reaction Al(N(CH3)2)3* → Al(N(CH3)2)2* + N(CH3)2* on Al/Ni-terminated NiAl(110) precovered with 3.0 (Cp) per nm², slab cell with a surface area of 1.64 nm² by RPBE//rev-vdW-DF2 (remark: the layer rearranges into a higher form than its reference, and a lower one may exist) -> saddle-point energy with respect to the gaseous reactant 2.36 eV
decomposition of surface-bound CH3CH2OH to surface-bound CH2CH2OH and H on Rh(111) with 3.0 coadsorbed PF3 per nm², slab cell with a surface area of 1.01 nm² by optB88-vdW//rev-vdW-DF2 (remark: the same calculation in rev-vdW-DF2 missed its lab check on clean surfaces' barriers; any barrier to entering the layer is left out) -> saddle-point energy with respect to the gaseous reactant -0.24 eV
HCOOH* dissociation to CHOH* and O* on the PhEt-covered Ru(10-15) surface (1.8 PhEt/nm²), 1.69 nm² cell, PhEt: ethylbenzene by rev-vdW-DF2 (remark: this method missed its lab check on clean surfaces' barriers; any barrier to entering the layer is left out) -> saddle-point energy with respect to the gaseous reactant -0.49 eV
the reaction Mo(PhEt)2* → Mo(PhEt)* + PhEt* on Mo(110) precovered with 1.1 PhEt per nm², 1.75 nm² cell, PhEt: ethylbenzene by RPBE//rev-vdW-DF2 (remark: any barrier to entering the layer is left out; only an estimate, as no saddle converged) -> saddle-point energy with respect to the gaseous reactant 2.15 eV
reaction Ir(C2H4)2(Cp)* → Ir(C2H4)(Cp)* + C2H4* on Ir(211) by RPBE//rev-vdW-DF2 (remark: it probably has a faster way to split; only an estimate, as no saddle converged; further bonds break past the saddle) -> saddle-point energy with respect to the gaseous reactant -2.04 eV
elementary step Nb(CH3)3Cl2* → Nb(CH2)(CH3)2Cl2* + H* on the H-precovered (9.8 per nm²) Si-terminated NbSi2(10-12) surface, slab cell with a surface area of 1.53 nm² by r2SCAN+rVV10//rev-vdW-DF2 (remark: the same calculation in rev-vdW-DF2 missed its lab check on clean surfaces' barriers; the surface itself rearranges; the layer rearranges into a higher form than its reference, and a lower one may exist) -> saddle-point energy with respect to the gaseous reactant -0.26 eV, transition-state destabilization relative to the clean surface, both energies referenced to the gas (positive = less stable) 0.90 eV
the reaction AlH3(N(CH3)3)* → AlH3* + N(CH3)3* on Al/Co-terminated CoAl(110) precovered with 17.6 Co per nm², 0.91 nm² cell by RPBE//rev-vdW-DF2 (remark: the barrier may be far too high, as the path may not begin at the reactant's lowest pose; may include the slab's own magnetism; the path may rise further; only an estimate, as no saddle converged; further bonds break past the saddle) -> saddle-point energy with respect to the gaseous reactant 1.73 eV
reaction Ni(CH2CHCH2)(Cp)* → Ni(CH2CHCH2)* + (Cp)* on Ni-terminated δ-Ni2Si(100) (axes b < a < c) precovered with 22.9 Ni per nm², slab cell with a surface area of 1.05 nm² by RPBE//rev-vdW-DF2 (remark: the program warned about an electronic state) -> saddle-point energy with respect to the gaseous reactant -1.43 eV
the reaction HI* → H* + I* on Si-terminated tetragonal WSi2(112) precovered with 14.5 O per nm², 1.24 nm² cell by r2SCAN+rVV10//rev-vdW-DF2 (remark: the same calculation in rev-vdW-DF2 missed its lab check on clean surfaces' barriers; the layer has a lower arrangement that the search missed; the barrier may be too high, as the path starts above the reactants' lowest state; the surface itself rearranges; the layer rearranges into a higher form than its reference, and a lower one may exist; may include a further rebuilding of the surface) -> saddle-point energy with respect to the gaseous reactant 1.66 eV
CH4* ⟶ CH3* + H* on a 8.6 nm⁻² CH3-precovered, Al-terminated Al3Ti(110) surface, slab cell with a surface area of 1.4 nm² by RPBE//rev-vdW-DF2 (remark: the layer has a lower arrangement that the search missed; the surface itself rearranges; counts from the reactant's rearranged layer; the top may be too high, as its layer is in a higher form than the reactant's; the layer is metastable) -> saddle-point energy with respect to the gaseous reactant 3.61 eV, transition-state destabilization relative to the clean surface, both energies referenced to the gas (positive = less stable) 1.72 eV
reaction Al(N(CH3)2)2(Cp)* → Al(N(CH3)2)2* + (Cp)* on Al-terminated Ni2Al3(10-11) by rev-vdW-DF2 (remark: this method missed its lab check) -> saddle-point energy with respect to the gaseous reactant -2.80 eV
Si2Cl6* → SiCl2SiCl3* + Cl* step on IrSi(011) with Si termination, axes b < a < c, and 5.1 F per nm² preadsorbed, slab cell with a surface area of 1.57 nm² by RPBE//rev-vdW-DF2 (remark: the saddle has no imaginary mode on a rigid slab) -> saddle-point energy with respect to the gaseous reactant 3.05 eV
dissociation of adsorbed SiH3Cl into adsorbed SiH2Cl and H on the Si-terminated C54-TiSi2(111) surface precovered with 4.4 CH3CH(CH3)O/nm², slab cell with a surface area of 1.36 nm² by RPBE//rev-vdW-DF2 (remark: the layer has a lower arrangement that the search missed; the surface itself rearranges; counts from the reactant's rearranged layer; the top may be too high, as its layer is in a higher form than the reactant's; the search may have missed a lower arrangement of the layer; any barrier to entering the layer is left out) -> saddle-point energy with respect to the gaseous reactant 1.63 eV
the reaction AlI3* → AlI2* + I* on Al-terminated γ-TiAl(110) precovered with 17.5 F per nm², 1.37 nm² cell by RPBE//rev-vdW-DF2 (remark: the layer has a lower arrangement that the search missed; the surface itself rearranges; the layer rearranges into a lower form than its reference; the search may have missed a lower arrangement of the layer; may include a further rebuilding of the surface; the path may rise further; any barrier to entering the layer is left out; only an estimate, as no saddle converged) -> saddle-point energy with respect to the gaseous reactant 0.21 eV
SiHCl3(ads) → SiHCl2(ads) + Cl(ads) on Si-terminated tetragonal MoSi2(112), PF3-precovered at 4.0 nm⁻², slab cell with a surface area of 1.24 nm² by rev-vdW-DF2 (remark: this method missed its lab check on clean surfaces' barriers; the layer has a lower arrangement that the search missed; the search may have missed a lower arrangement of the layer; any barrier to entering the layer is left out; only an estimate, as no saddle converged) -> saddle-point energy with respect to the gaseous reactant 0.24 eV
reaction Cu(hfac)(vtms)* → Cu(CF3C(O)CC(CF3)O)(vtms)* + H* on Al-terminated θ-CuAl2(001) precovered with 15.9 Al per nm², 1.83 nm² cell, hfac: hexafluoroacetylacetonate, vtms: vinyltrimethylsilane, SiC5H12 by RPBE//rev-vdW-DF2 (remark: the barrier may be far too high, as the path may not begin at the reactant's lowest pose) -> saddle-point energy with respect to the gaseous reactant 1.29 eV